Within DFT-r2SCAN, an ordered alloy with Mo substituting for 1 of 16 Ru atoms in Ru (space group P63/mmc) (neutral Ru15Mo cell of symmetry P-6m2, in tension along [0001], other stresses relaxed) is found to have a true stress σ at a tensile strain of 11% of 44.3 GPa, a true stress σ at a tensile strain of 11.4% of 43.9 GPa, a true stress σ at a tensile strain of 11.8% of 43.4 GPa and a true stress σ at a tensile strain of 12.5% of 42.0 GPa.

Within HSE06 ΔSCF on r2SCAN+rVV10 geometries, an N atom (bonded to 2 C and Si, and to Si of the surface; one of 2 alike) of intact adsorbed SiH(NMe2)3 on bare β-Si3N4 (0001) surface (coverage 0.67 per nm²) (remark: not checked against measurements; the surface is metastable, as it has a lower form; at best metastable, as a reacted form is lower) is found to have a N 1s core-level shift relative to N bonded to 2 C and Si in gas-phase SiH(NMe2)3 of 2.12 eV.

Within RPBE on rescaled r2SCAN geometries, interstitial O paired with Cu substituting for Al in Al (space group Fm-3m) (108-site supercell, 3.33 Å apart, sharing 2 host neighbours, O beside 4 Al) (remark: not checked against measurements; may not be converged with the k-mesh) is found to have an E_bind (> 0 attractive, < 0 repulsive) of 0.012 eV.

Within RPBE ΔSCF on r2SCAN+rVV10 geometries, an F atom (in F4W; bonded to W, and to W of the surface; F-W 1.99 Å, F-surface W 2.12 Å) of the adsorbed product of the step WF5* → WF4* + F* (earlier: WF6 dissociates at its bond to F) on pristine tungsten (110) substrate (coverage 0.88 per nm²) (remark: its lab check passed, but had no case like this; the product may have lower forms) is found to have a F 1s core-level binding energy (CLBE, Fermi-level reference, aligned to one measured peak) of 685.16 eV.

Within rev-vdW-DF2 with spin-orbit coupling, antiparallel bilayer CdCl2 with AbC AcB stacking (sites lettered from the bottom, anions in capitals) (remark: not checked against measurements) is found to have a mean on-site electrostatic potential of the top layer with respect to that of the bottom layer of -6.7 mV.

polar orthorhombic (Pca21) Hf0.75Zr0.25O2 with Ge on 6.25% of the cation sites (stress-free, one quasi-random Hf23Zr7Ge2O64 cell, single domain, axis 1 the long one and 3 along the polarization as counted from fluorite) was studied in DFT-r2SCAN (remark: not checked against measurements), where its piezoelectric stress constant e33 equals -1.77 C m⁻², its piezoelectric stress constant e31 equals -2.92 C m⁻², its piezoelectric stress constant e32 equals -1.74 C m⁻², its piezoelectric stress constant e15 equals -0.61 C m⁻² and its piezoelectric stress constant e24 equals 0.75 C m⁻².

Within DFT-HSE06, Ag on Ga's site in Ga3AlP4 (space group P-43m) (an ordered alloy) is found to have a closest silver–phosphorus distance, charge state +1 of 2.48 angstrom, a displacement of Ag from the lattice site in charge state +1 of 0.01 angstrom, a closest silver–phosphorus distance, charge state -2 of 2.44 angstrom and a displacement of Ag from the lattice site in charge state -2 of 0.01 angstrom.

Within DFT-r2SCAN, a Ga atom (bonded to 4 O at 1.81 to 1.90 Å) in amorphous oxide with a metal composition of In:Ga:Zn = 1:3:6 (defect-free, quenched sample 7) (remark: such values missed their lab check; a learned potential made the glass; the sign means little, as η is near 1) is found to have a ⁷¹Ga NMR quadrupolar coupling parameter C_Q of -12.3 MHz and a quadrupolar asymmetry parameter ηQ of 0.94.